First-principles data

Task: estimate the r²SCAN+U result for MnAl2AsO8 (Cmmm).
Answer: absorptive part of the interband relative permittivity at 3 eV 3.0 and absorptive part of the interband relative permittivity at 5 eV 4.1

Q: What does r²SCAN+rVV10 give for monoclinic Bi4 Ca1 In3 (C2/m)?
A: The absorptive part of the interband relative permittivity at 3 eV is 13 and the absorptive part of the interband relative permittivity at 5 eV is 4.1.

Task: estimate the DFT (r2SCAN) result for MgV3Ru4 (P4/mmm).
Answer: absorptive part of the interband relative permittivity at 3 eV 30 and absorptive part of the interband relative permittivity at 5 eV 11

Task: estimate the DFT (r2SCAN) result for Ti4GaSbN2 (P-6m2).
Answer: absorptive part of the interband relative permittivity at 0.5 eV 68, absorptive part of the interband relative permittivity at 0.75 eV 38, absorptive part of the interband relative permittivity at 1 eV 38, absorptive part of the interband relative permittivity at 1.25 eV 29, absorptive part of the interband relative permittivity at 1.5 eV 26 and absorptive part of the interband relative permittivity at 2 eV 21

Q: What does DFT (r2SCAN) give for Sr3Ag4Zn2 (C2/m)?
A: The absorptive part of the interband relative permittivity at 3 eV is 3.6 and the absorptive part of the interband relative permittivity at 5 eV is 3.1.

Q: What does DFT (r2SCAN) give for orthorhombic Er1 Ir1 Si1 (Pnma)?
A: The absorptive part of the interband relative permittivity at 3 eV is 12 and the absorptive part of the interband relative permittivity at 5 eV is 9.2.

Task: estimate the DFT (r2SCAN) result for hexagonal Au1 Ca3 Ge2 Sn3 (P-62m).
Answer: absorptive part of the interband relative permittivity at 3 eV 14 and absorptive part of the interband relative permittivity at 5 eV 6.3

Q: What does DFT (r2SCAN) give for orthorhombic Al1 Ga2 Rh1 (Cmcm)?
A: The absorptive part of the interband relative permittivity at 0.5 eV is 37, the absorptive part of the interband relative permittivity at 0.75 eV is 18, the absorptive part of the interband relative permittivity at 1 eV is 18, the absorptive part of the interband relative permittivity at 1.25 eV is 23, the absorptive part of the interband relative permittivity at 1.5 eV is 24 and the absorptive part of the interband relative permittivity at 2 eV is 22.

Q: What does DFT (r2SCAN) give for orthorhombic Al3 Si1 Sr2 (Pmm2)?
A: The absorptive part of the interband relative permittivity at 0.5 eV is 11, the absorptive part of the interband relative permittivity at 0.75 eV is 8.8, the absorptive part of the interband relative permittivity at 1 eV is 9.9, the absorptive part of the interband relative permittivity at 1.25 eV is 7.9, the absorptive part of the interband relative permittivity at 1.5 eV is 11 and the absorptive part of the interband relative permittivity at 2 eV is 19.

Q: What does DFT (r2SCAN) give for orthorhombic trinickel phosphide (Pnma)?
A: The absorptive part of the interband relative permittivity at 0.5 eV is 67, the absorptive part of the interband relative permittivity at 0.75 eV is 51, the absorptive part of the interband relative permittivity at 1 eV is 37, the absorptive part of the interband relative permittivity at 1.25 eV is 30, the absorptive part of the interband relative permittivity at 1.5 eV is 27 and the absorptive part of the interband relative permittivity at 2 eV is 16.

Q: What does DFT (r2SCAN) give for tetragonal Mg5 Zr3 (P4/mmm)?
A: The absorptive part of the interband relative permittivity at 0.5 eV is 76, the absorptive part of the interband relative permittivity at 0.75 eV is 64, the absorptive part of the interband relative permittivity at 1 eV is 75, the absorptive part of the interband relative permittivity at 1.25 eV is 74, the absorptive part of the interband relative permittivity at 1.5 eV is 53 and the absorptive part of the interband relative permittivity at 2 eV is 21.

Q: What does DFT (r2SCAN) give for orthorhombic Ba2 In3 Mg1 (Fmmm)?
A: The absorptive part of the interband relative permittivity at 0.5 eV is 67, the absorptive part of the interband relative permittivity at 0.75 eV is 30, the absorptive part of the interband relative permittivity at 1 eV is 25, the absorptive part of the interband relative permittivity at 1.25 eV is 26, the absorptive part of the interband relative permittivity at 1.5 eV is 26 and the absorptive part of the interband relative permittivity at 2 eV is 12.

Q: What does DFT (r2SCAN) give for La4YIn5 (P4/mmm)?
A: The absorptive part of the interband relative permittivity at 0.5 eV is 28, the absorptive part of the interband relative permittivity at 0.75 eV is 43, the absorptive part of the interband relative permittivity at 1 eV is 46, the absorptive part of the interband relative permittivity at 1.25 eV is 39, the absorptive part of the interband relative permittivity at 1.5 eV is 32 and the absorptive part of the interband relative permittivity at 2 eV is 21.

Q: What does DFT (r2SCAN) give for tetragonal Cu1 Hf1 La1 (P4/nmm)?
A: The absorptive part of the interband relative permittivity at 3 eV is 12 and the absorptive part of the interband relative permittivity at 5 eV is 7.0.

Task: estimate the r²SCAN+rVV10 result for rhombohedral Sb1 Se8 Zr3 (R-3m).
Answer: absorptive part of the interband relative permittivity at 3 eV 4.9 and absorptive part of the interband relative permittivity at 5 eV 14

Q: What does DFT (r2SCAN) give for Pd5SnBi (P4/mmm)?
A: The absorptive part of the interband relative permittivity at 0.5 eV is 82, the absorptive part of the interband relative permittivity at 0.75 eV is 54, the absorptive part of the interband relative permittivity at 1 eV is 38, the absorptive part of the interband relative permittivity at 1.25 eV is 31, the absorptive part of the interband relative permittivity at 1.5 eV is 31 and the absorptive part of the interband relative permittivity at 2 eV is 20.

Task: estimate the DFT (r2SCAN) result for orthorhombic Nb2 Ru3 Zn1 (Cmmm).
Answer: absorptive part of the interband relative permittivity at 3 eV 32 and absorptive part of the interband relative permittivity at 5 eV 13

Task: estimate the r²SCAN+rVV10 result for monoclinic Ag1 Br3 Li1 (Cc).
Answer: absorptive part of the interband relative permittivity at 3 eV 0.66 and absorptive part of the interband relative permittivity at 5 eV 0.91

Task: estimate the DFT (r2SCAN) result for hexagonal B2 Ca1 La1 Ni8 (P6/mmm).
Answer: absorptive part of the interband relative permittivity at 3 eV 11 and absorptive part of the interband relative permittivity at 5 eV 7.6

Q: What does DFT (r2SCAN) give for monoclinic Pd1 Si1 Sr1 (P21/c)?
A: The absorptive part of the interband relative permittivity at 0.5 eV is 29, the absorptive part of the interband relative permittivity at 0.75 eV is 35, the absorptive part of the interband relative permittivity at 1 eV is 30, the absorptive part of the interband relative permittivity at 1.25 eV is 26, the absorptive part of the interband relative permittivity at 1.5 eV is 21 and the absorptive part of the interband relative permittivity at 2 eV is 15.

Q: What does DFT (r2SCAN) give for orthorhombic Au1 Cu1 Ta2 (Pmm2)?
A: The absorptive part of the interband relative permittivity at 3 eV is 23 and the absorptive part of the interband relative permittivity at 5 eV is 9.8.

Q: What does DFT (r2SCAN) give for orthorhombic Ag1 Al3 (Pmmn)?
A: The absorptive part of the interband relative permittivity at 3 eV is 11 and the absorptive part of the interband relative permittivity at 5 eV is 1.9.

Q: What does DFT (r2SCAN) give for cubic Cd6 O8 Rh1 (Fm-3m)?
A: The absorptive part of the interband relative permittivity at 3 eV is 2.0 and the absorptive part of the interband relative permittivity at 5 eV is 5.5.

Q: What does DFT (r2SCAN) give for monoclinic Ag1 Ga3 Y3 (C2/m)?
A: The absorptive part of the interband relative permittivity at 0.5 eV is 52, the absorptive part of the interband relative permittivity at 0.75 eV is 47, the absorptive part of the interband relative permittivity at 1 eV is 37, the absorptive part of the interband relative permittivity at 1.25 eV is 29, the absorptive part of the interband relative permittivity at 1.5 eV is 19 and the absorptive part of the interband relative permittivity at 2 eV is 13.